ordered In0.6Ga0.4Sb (C2)
functional: SevenNet-0+D3(BJ) (machine-learned potential)
G_Hill: 12.17 GPa
Young's modulus (Voigt–Reuss–Hill average): 33.29 GPa
Poisson's ratio (Hill): 0.367
Vickers hardness predicted by an empirical model: 1.838 GPa
longitudinal wave velocity of the polycrystalline aggregate: 3.223 km/s
S-wave velocity of the polycrystalline material: 1.475 km/s

ScInO3 (R3c)
functional: LDA
G_Hill: 73.51 GPa
Young's modulus (Voigt–Reuss–Hill average): 195.3 GPa
elastic tensor component C11: 313.9 GPa
elastic tensor component C12: 168.5 GPa
elastic tensor component C13: 131.5 GPa

ordered In0.4Ga0.4Al0.2P (Cm)
functional: SevenNet-l3i5 (machine-learned potential)
G_Hill: 37.42 GPa
Young's modulus (Voigt–Reuss–Hill average): 93.90 GPa

Al4Sb2AsBi (I-42m)
functional: PET-OMAD-S (machine-learned potential)
G_Hill: 26.95 GPa
Young's modulus (Voigt–Reuss–Hill average): 68.67 GPa
highest zone-center phonon frequency of the computed cell: 340.8 cm-1
mixing enthalpy with respect to P-4m2 Al4Sb3Bi and P-4m2 Al4As3Bi: 8.368 meV per atom
Poisson's ratio (Hill): 0.274
longitudinal wave velocity of the polycrystalline aggregate: 4.292 km/s

WGeSi (P4/mmm)
functional: MACE-MPA-0 (machine-learned potential)
G_Hill: 150.1 GPa
Young's modulus (Voigt–Reuss–Hill average): 365.2 GPa
elastic tensor component C11: 392.1 GPa
elastic tensor component C12: 154.1 GPa
elastic tensor component C13: 103.3 GPa
elastic tensor component C33: 427.6 GPa

AuCuSnBi (P3m1)
functional: PET-MAD-S 1.6 (machine-learned potential)
G_Hill: 25.85 GPa
Young's modulus (Voigt–Reuss–Hill average): 70.14 GPa
elastic tensor component C11: 115.8 GPa
elastic tensor component C12: 67.99 GPa
elastic tensor component C13: 59.27 GPa
elastic tensor component C33: 129.8 GPa

SnPtS4 (P2/m)
functional: SevenNet-l3i5+D3(BJ) (machine-learned potential)
G_Hill: 24.45 GPa
Young's modulus (Voigt–Reuss–Hill average): 61.66 GPa
Poisson's ratio (Hill): 0.261

Cs6CuAgO2 (P-6m2)
functional: MACE-MPA-0 (machine-learned potential)
G_Hill: 2.75 GPa
Young's modulus (Voigt–Reuss–Hill average): 7.31 GPa
highest zone-center phonon frequency of the computed cell: 264.2 cm-1
mixing enthalpy with respect to P63/mmc Cs3AgO and P63/mmc Cs3CuO: 1.742 meV per atom
Poisson's ratio (Hill): 0.331

VCo2NiSi2 (P21/m)
functional: MACE-MPA-0 (machine-learned potential)
G_Hill: 72.79 GPa
Young's modulus (Voigt–Reuss–Hill average): 194.2 GPa
Poisson's ratio (Hill): 0.334
longitudinal wave velocity of the polycrystalline aggregate: 6.544 km/s
S-wave velocity of the polycrystalline material: 3.266 km/s
Debye temperature (elastic): 483.2 K

TeSe11 (C2)
functional: PET-OMat-S+D3(BJ) (machine-learned potential)
G_Hill: 14.72 GPa
Young's modulus (Voigt–Reuss–Hill average): 37.12 GPa
highest zone-center phonon frequency of the computed cell: 220.8 cm-1
mixing energy relative to Te and Se in the P3121 structure: -0.086 meV per atom
Poisson's ratio (Hill): 0.261
longitudinal wave velocity of the polycrystalline aggregate: 2.913 km/s

LiSrN (P42/mmc)
functional: PBE
G_Hill: 28.21 GPa
Young's modulus (Voigt–Reuss–Hill average): 72.13 GPa
elastic tensor component C11: 109.6 GPa
elastic tensor component C12: 22.29 GPa
elastic tensor component C13: 29.37 GPa
elastic tensor component C33: 107.2 GPa

titanium orthosilicate (Cmmm)
functional: SevenNet-l3i5 (machine-learned potential)
G_Hill: 134.2 GPa
Young's modulus (Voigt–Reuss–Hill average): 335.2 GPa
Poisson's ratio (Hill): 0.249
longitudinal wave velocity of the polycrystalline aggregate: 9.834 km/s
S-wave velocity of the polycrystalline material: 5.687 km/s
Debye temperature (elastic): 892.6 K